{"compound": "rhombohedral NaLuS2(0001)/fluorite CaF2(111) stack", "method": "r²SCAN+rVV10 with HSE06 band edges", "E_v(NaLuS2) - E_v(CaF2) [eV]": 5.25, "E_c(NaLuS2) - E_c(CaF2) [eV]": -0.996}
{"compound": "BiTa/a-HfO2 interface", "method": "r²SCAN with HSE06 band edges", "remark": "a learned potential made the glass; doubtful", "hole Schottky barrier [eV]": 3.64}
{"compound": "tetragonal ZnGeAs2(110)/tetragonal CuInSe2(110) stack", "method": "r²SCAN+rVV10 with HSE06 band edges", "E_v(ZnGeAs2) - E_v(CuInSe2) [eV]": 0.376, "E_c(ZnGeAs2) - E_c(CuInSe2) [eV]": 0.656}
{"compound": "Ca3Hg2", "space_group": "P4/mbm", "method": "r2SCAN", "energy liberated by reaction with solid Al [eV per Al atom]": 0.47, "first-step aluminum uptake by weight of starting material [%]": 10.3}
{"compound": "orthorhombic CsO(013)/cubic LiCl(100) stack, coincidence cell 2", "method": "r²SCAN+rVV10 with HSE06 band edges", "E_v(CsO) - E_v(LiCl) [eV]": 6.02, "E_c(CsO) - E_c(LiCl) [eV]": 1.35}
{"compound": "PtSeTe/WTeS heterobilayer", "method": "HSE06 with r²SCAN's spin-orbit shift", "calculated band gap E_g of WTeS [eV]": 1.65, "calculated band gap E_g of PtSeTe [eV]": 1.13}
{"compound": "rhombohedral MgPSe3(0001)/monoclinic Ga2O3(100) stack", "method": "r²SCAN+rVV10", "separation work [J/m²]": 0.366, "shortest nearest-neighbour distance across the interface [Å]": 3.13, "interfacial dipole shift [eV]": -0.406}
{"compound": "fcc Ni(100)/cubic ZnSe(100) stack", "method": "r²SCAN+rVV10", "shortest nearest-neighbour distance across the interface [Å]": 2.29, "interfacial dipole shift [eV]": -1.46}
{"compound": "zinc-blende ZnTe(110)/rhombohedral KTbS2(10-14) stack", "method": "r²SCAN+rVV10 with HSE06 band edges", "remark": "4f levels left out", "E_v(ZnTe) - E_v(KTbS2) [eV]": 1.20, "E_c(ZnTe) - E_c(KTbS2) [eV]": 0.0946}
{"compound": "silicon monotelluride (SiTe)", "space_group": "R3m", "method": "HSE06 with spin-orbit coupling where it matters, at 300 K", "n-type DOS effective mass m_d* at the HSE06 level [m₀]": 0.57}
{"compound": "Mo0.25W0.75S2 on WSTe", "method": "r²SCAN+rVV10", "binding energy per unit area [meV/Å²]": 18.3, "separation between the two sheets [Å]": 3.68, "dipole-induced potential step at the interface [eV]": 0.105}
{"compound": "cubic SrTiO3(100)/tetragonal SrTiN2(001) stack, coincidence cell 2", "method": "r²SCAN+rVV10 with HSE06 band edges", "E_v(SrTiO3) - E_v(SrTiN2) [eV]": -2.37, "E_c(SrTiO3) - E_c(SrTiN2) [eV]": -0.956}
{"compound": "Mg2ScO3", "space_group": "Immm", "system": "partner: Mg(0001), face: (0 1 0)", "method": "r²SCAN+rVV10", "r2SCAN+rVV10 work of adhesion W_ad with Mg(0001) [J/m²]": 1.59}
{"compound": "BeAl2O4(101) (olivine type)–Ag(001) interface", "method": "r²SCAN+rVV10", "remark": "this method failed a lab check: a work of adhesion's change between two substrates", "ideal work of separation (W_sep) [J/m²]": 0.830, "work of adhesion W_ad (at most 2γ_metal) [J/m²]": 0.827, "equilibrium contact angle [°]": 111}
{"compound": "P3221 SiO2(01-11) on R-3c Al2O3(01-12), fit 2", "method": "r²SCAN+rVV10 with HSE06 band edges", "E_v(SiO2) - E_v(Al2O3) [eV]": -0.138, "E_c(SiO2) - E_c(Al2O3) [eV]": -0.470}
{"compound": "Ga0.8125In0.1875As/Ga0.4375Al0.5625As heterostructure, coherently strained to (001)-oriented GaAs", "method": "HSE06+SOC", "E_c(Ga0.4375Al0.5625As) - E_c(Ga0.8125In0.1875As) [eV]": 0.517, "E_v(Ga0.8125In0.1875As) - E_v(Ga0.4375Al0.5625As) [eV]": 0.405, "calculated band gap E_g of Ga0.8125In0.1875As [eV]": 1.03, "calculated band gap E_g of Ga0.4375Al0.5625As [eV]": 1.96}
{"compound": "hexagonal Si3N4(0001)/cubic BeSe(111)B stack, coincidence cell 2", "method": "r²SCAN+rVV10 with HSE06 band edges", "E_v(Si3N4) - E_v(BeSe) [eV]": 0.0203, "E_c(Si3N4) - E_c(BeSe) [eV]": 2.48}
{"compound": "monolayer MoSe2/Co(0001) interface", "method": "r²SCAN+rVV10", "unrelaxed work of separation W_sep [J/m²]": 1.18, "sheet-to-surface distance [Å]": 2.37, "work function Φ of the contact [eV]": 5.00, "VL shift on addition of the two-dimensional layer [eV]": -0.545}
{"compound": "rhombohedral TlErS2(0001)/orthorhombic Pb3O4(110) stack", "method": "r²SCAN+rVV10", "separation work [J/m²]": 0.228, "shortest nearest-neighbour distance across the interface [Å]": 2.95, "interfacial dipole shift [eV]": 0.0863}
{"compound": "La3BiO6", "space_group": "R-3", "method": "r²SCAN+rVV10", "r2SCAN+rVV10 work of adhesion W_ad with Al(111) [J/m²]": 1.17, "interfacial energy γ with the aluminum (111) surface calculated using r2SCAN+rVV10 [J/m²]": 0.72, "wetting ratio W_ad/2γ with Al(111) (r²SCAN+rVV10)": 0.534}
{"compound": "GeSi7", "space_group": "R3m", "method": "r2SCAN", "magnetic moment per atom [μB/atom]": 0.0}
{"compound": "Sn0.125Ge0.875/Si0.34375Ge0.5625Sn0.09375 heterostructure, coherently strained to (001)-oriented Si0.1875Ge0.8125", "method": "HSE06+SOC", "E_c(Si0.34375Ge0.5625Sn0.09375) - E_c(Sn0.125Ge0.875) [eV]": 0.0324, "E_v(Sn0.125Ge0.875) - E_v(Si0.34375Ge0.5625Sn0.09375) [eV]": 0.395, "calculated band gap E_g of Si0.34375Ge0.5625Sn0.09375 [eV]": 0.780}
{"compound": "SiO2(001) (I-42d)/β-In2S3(001) stack", "method": "r²SCAN+rVV10 with HSE06 band edges", "E_v(SiO2) - E_v(In2S3) [eV]": -2.21, "E_c(SiO2) - E_c(In2S3) [eV]": 3.69}
{"compound": "body-centered tetragonal In(110)/C15 NdMg2(100) stack, coincidence cell 4", "method": "r²SCAN+rVV10", "separation work [J/m²]": 2.41, "shortest nearest-neighbour distance across the interface [Å]": 2.91, "ΔΦ (In relative to NdMg2) [eV]": 1.10}